At the PBE0-D3(BJ)/SMD//B3LYP-D4 level, the aqueous cleavage of the Sb-O bond of Sb(OH)2-OSb(OH)2 (a cluster model of the native oxide of a III-V compound of Sb) by OH⁻ (associative alternative to the lowest reaction path identified, at 1 M etchant with 3 more explicit waters) (remark: this method missed its lab check) shows a Gibbs energy barrier at 25 °C (largest rise from the reactants or any minimum reached first) of 25.9 kJ/mol.

According to PBE0-D3(BJ)/SMD//B3LYP-D4, the aqueous SiF$_{3}$-OSi(OH)F$_{2}$ + HF + H$_{3}$O⁺ reaction (Si–O cleavage, SiO$_{2}$ cluster model) (3 more waters included explicitly, 1 mol dm⁻³ etchant with its components already associated, proceeds associatively) (remark: this method missed its lab check) has a Gibbs energy barrier at 25 °C (largest rise from the reactants or any minimum reached first) of 43.0 kJ/mol and a log10 of the Eyring rate per bond in s⁻¹ (25 °C, 1 mol/L of preassociated etchant) of 5.3.